crystal & space group & system & functional & remark & result \\
\hline
BaCaSn & No. 62 & at 600 K & r2SCAN & - & lattice thermal conductivity 0.79 W m⁻¹ K⁻¹; κ_L (isotopically pure) 0.79 W m⁻¹ K⁻¹; lattice thermal conductivity at a grain size of 100 nm 0.65 W m⁻¹ K⁻¹; thermal diffusivity of the lattice 0.73 mm²/s; volumetric heat capacity at constant volume 1.08 MJ/(m³ K); heat-capacity-weighted anharmonic linewidth-to-frequency ratio in percent 3.3 \\
Ag2CuSbSe4 & No. 121 & - & r2SCAN with spin–orbit coupling & The undoped crystal's own electrons and holes change the coefficient by 10 μV/K or more up to 10²⁰ per cm³ at 300 K, up to 10²¹ at 600 K and up to 10²¹ at 900 K, and the second set's often at heavier doping and lower temperature too. Those values hang on the overlap, and on giving electrons and holes the same relaxation time. r2SCAN can close a real gap & undoped Seebeck coefficient at 300 K in the density-of-states scattering model -12 μV K⁻¹; undoped Seebeck coefficient at 600 K in the density-of-states scattering model -24 μV K⁻¹; undoped Seebeck coefficient at 900 K in the density-of-states scattering model -26 μV K⁻¹ \\
hexagonal perovskite Ba3MgSb2O9 & - & at 600 K & r2SCAN & - & κ_L along a in a single 100 nm grain 1.5 W m⁻¹ K⁻¹; lattice thermal conductivity along the b axis within a single 100 nm grain 1.5 W m⁻¹ K⁻¹; intragrain lattice thermal conductivity along c for a grain size of 100 nm 1.7 W m⁻¹ K⁻¹ \\
SrCa2S3 & No. 71 & at 600 K & r2SCAN & - & frequency at 50% cumulative lattice thermal conductivity for 100 nm grains 95 cm⁻¹; frequency at 90% cumulative lattice thermal conductivity for 100 nm grains 179 cm⁻¹ \\
Y3Ag3TeS8 & No. 166 & - & r2SCAN & - & vibrational Helmholtz free energy at 50 K 27 meV/atom; vibrational Helmholtz free energy at 100 K 21 meV/atom; vibrational Helmholtz free energy at 200 K -3 meV/atom; vibrational Helmholtz free energy at 298 K -38 meV/atom; vibrational Helmholtz free energy at 600 K -188 meV/atom; vibrational Helmholtz free energy at 1000 K -447 meV/atom \\
CuBSe2 & No. 33 & at 600 K & r2SCAN & - & κ_L along a in a single 100 nm grain 1.9 W m⁻¹ K⁻¹; lattice thermal conductivity along the b axis within a single 100 nm grain 1.8 W m⁻¹ K⁻¹; intragrain lattice thermal conductivity along c for a grain size of 100 nm 2.1 W m⁻¹ K⁻¹ \\
InAl3Sb4 & P-43m & - & r2SCAN+rVV10 & without LO-TO splitting & highest phonon wavenumber at q = 0 (without LO–TO splitting) 328 cm⁻¹ \\
LaAgMgTe3 & P21/m & - & r2SCAN+rVV10 & - & 1D u_rms(Ag) at 298 K 0.137 angstrom; 1D u_rms(La) at 298 K 0.102 angstrom; 1D u_rms(Mg) at 298 K 0.129 angstrom; 1D u_rms(Te) at 298 K 0.107 angstrom \\
CoCO3 & R-3c & - & r2SCAN+U & - & vibrational Helmholtz free energy at 50 K 106 meV/atom; vibrational Helmholtz free energy at 100 K 105 meV/atom; vibrational Helmholtz free energy at 200 K 99 meV/atom; vibrational Helmholtz free energy at 298 K 87 meV/atom; vibrational Helmholtz free energy at 600 K 19 meV/atom; vibrational Helmholtz free energy at 1000 K -119 meV/atom \\
Bi14Mo5O36 & No. 5 & - & r2SCAN & signs depend on the cell's orientation & e34 component of the piezoelectric stress tensor -0.10 C m⁻²; e36 component of the piezoelectric stress tensor -0.02 C m⁻² \\
MgZnO2 & No. 122 & - & r2SCAN & - & n (E ⊥ c) 1.846; refractive index n_c (E ∥ c) 1.858 \\
Se2S & No. 5 & at 300 K & r2SCAN+rVV10 & - & median mean free path Λ of thermal energy carriers 10 nm; median v_g (heat carriers) 1.9 km/s; median lifetime of heat-carrying phonons 4.8 ps \\